DFT results

Within B1WC, AlB$_3$N$_4$ in P$\bar{4}$m2 is found to have a calculated lowest direct band-gap energy E$_{dir}$ of 4.732 eV.